Crystal; Symmetry; Functional; Remark; Magnetic moment per atom [Bohr magnetons per atom]; lab value
ordered Na0.5Li0.5F; P-3m1, no. 164; DFT-r2SCAN; -; 0.00; -
Mn12F23; Pmm2; r2SCAN+U+rVV10; the magnetic order is undecided; 0.00; -
Au2MnAl; Cmmm; DFT-r2SCAN; -; 0.00; Au2MnAl (L2_1, Fm-3m): saturation moment per atom 1.05 μB
MoVF6; R-3, no. 148; r2SCAN+U; -; 0.62; -
Pd2SrGe2; I4/mmm, no. 139; DFT-r2SCAN; -; 0.00; -
Y2Pt2Cu15; C2/m; DFT-r2SCAN; -; 0.00; -
Mn3CuNaSe4; Pmm2, no. 25; DFT-r2SCAN; -; 0.00; -
Ga2AuO4H; R-3m, no. 166; DFT-r2SCAN; -; 0.00; -
Gd4C2H2Se; R-3m, no. 166; DFT-r2SCAN; -; 0.00; -
beta-InCl; Cmcm, no. 63; DFT-PBE; -; 0.00; -
Rh4Y4Si7; Cmme, no. 67; DFT-r2SCAN; -; 0.00; -
tetragonal Mo2B; -; DFT-PBE; -; 0.00; -
CuMnSrP2; P3m1, no. 156; DFT-r2SCAN; -; 0.00; -
KOH·2H2O; Pmc21; r2SCAN+rVV10; -; 0.00; -
PtPdMg2Te2; P-4m2, no. 115; DFT-r2SCAN; -; 0.00; -
Na3BaMnO5; P1; DFT-r2SCAN; -; 0.00; -